Computed values

1. rhombohedral NbZrO4 (space group R-3m, rhombohedral): MACE-MPA-0 (machine-learned potential) elastic tensor component C44 139.8 GPa, Poisson's ratio from the Hill-averaged bulk and shear moduli 0.355, longitudinal sound velocity vl (polycrystalline) 7.704 km/s, aggregate shear-wave velocity VS 3.652 km/s, elastic-constant Debye temperature TD 550.1 K
2. tetragonal NbTaHfC3 (space group I4mm, tetragonal): SevenNet-l3i5 (machine-learned potential) elastic tensor component C44 130.4 GPa, Poisson's ratio from the Hill-averaged bulk and shear moduli 0.254, longitudinal sound velocity vl (polycrystalline) 6.581 km/s, aggregate shear-wave velocity VS 3.779 km/s, elastic-constant Debye temperature TD 549.5 K
3. hexagonal NiPdGe (space group P63/mmc, hexagonal): SevenNet-l3i5 (machine-learned potential) elastic tensor component C44 30.10 GPa
4. rocksalt CdTe: r2SCAN meta-GGA elastic tensor component C44 20.60 GPa, Poisson's ratio from the Hill-averaged bulk and shear moduli 0.310, longitudinal sound velocity vl (polycrystalline) 3.474 km/s, aggregate shear-wave velocity VS 1.823 km/s, elastic-constant Debye temperature TD 200.0 K [lab value: CdTe (zincblende, F-43m): Poisson's ratio 0.41, longitudinal speed of sound 3.4 km/s (300 K), transverse speed of sound 1.7 km/s (300 K), Debye temperature 160 K (calorimetric, low-temperature limit)]
5. AgAuI2 (space group P3m1): PET-OMAD-S (machine-learned potential) elastic tensor component C44 4.71 GPa, Poisson's ratio from the Hill-averaged bulk and shear moduli 0.430, longitudinal sound velocity vl (polycrystalline) 2.599 km/s, aggregate shear-wave velocity VS 0.908 km/s, elastic-constant Debye temperature TD 95.82 K
6. tetragonal SnCoAg2 (space group P4/nmm, tetragonal): PET-OMat-S (machine-learned potential) elastic tensor component C44 23.23 GPa
7. tetragonal TaRuBa2O6 (space group P4/mmm, tetragonal): SevenNet-l3i5 (machine-learned potential) elastic tensor component C44 73.34 GPa, Poisson's ratio from the Hill-averaged bulk and shear moduli 0.298, longitudinal sound velocity vl (polycrystalline) 5.772 km/s, aggregate shear-wave velocity VS 3.098 km/s, elastic-constant Debye temperature TD 429.5 K
8. B2 LaMg (space group Pm-3m, cubic): WC elastic tensor component C44 38.50 GPa, Poisson's ratio from the Hill-averaged bulk and shear moduli 0.260, longitudinal sound velocity vl (polycrystalline) 3.813 km/s, aggregate shear-wave velocity VS 2.171 km/s, elastic-constant Debye temperature TD 231.1 K
9. hexagonal W2Zr3Si3 (space group P63/mcm, hexagonal): PET-OMat-S (machine-learned potential) elastic tensor component C44 65.78 GPa
10. Hg2Cd2S3Se (space group P3m1): DFT (PBE) elastic tensor component C44 13.11 GPa, Poisson's ratio from the Hill-averaged bulk and shear moduli 0.358, longitudinal sound velocity vl (polycrystalline) 3.394 km/s, aggregate shear-wave velocity VS 1.594 km/s, elastic-constant Debye temperature TD 177.0 K
11. L12 FeNi3: DFT (PBE) elastic tensor component C44 132.9 GPa, maximum local spin moment 2.899 μ_B, Poisson's ratio from the Hill-averaged bulk and shear moduli 0.288, longitudinal sound velocity vl (polycrystalline) 6.113 km/s, aggregate shear-wave velocity VS 3.336 km/s, elastic-constant Debye temperature TD 496.5 K [lab value: C44 124 GPa (298 K), ordered moment 3 μB (for Fe, ordered alloy, approximate value, neutron scattering); FeNi3 (phase not stated): Debye temperature 400 K (calorimetric, approximate value, specific heat)]
12. trigonal ordered Ta0.5Nb0.5MoC (space group P3m1, trigonal), P3m1 configuration, 30% heteroatomic pairs: PET-OMat-S (machine-learned potential) elastic tensor component C44 89.57 GPa, frequency of the highest optical mode at Γ in the computed cell 654.9 cm⁻¹, energy relative to the P3m1 ordering with 40% unlike pairs -2.800 meV per atom
13. K3Ru2OBr10 (space group I4/mmm): MACE-MPA-0 (machine-learned potential) elastic tensor component C44 7.06 GPa
14. YRu3AlSi (space group P63/mmc): MACE-MPA-0 (machine-learned potential) elastic tensor component C44 72.08 GPa
15. CuRhAs (space group P-62m): PET-OMat-S (machine-learned potential) elastic tensor component C44 4.70 GPa, Poisson's ratio from the Hill-averaged bulk and shear moduli 0.451
16. rhombohedral K4PI (space group R-3m, rhombohedral): PET-OMAD-S (machine-learned potential) (remark: doubtful: differences from other cells or methods may come from unequal k-meshes, smearings or other settings) elastic tensor component C44 7.25 GPa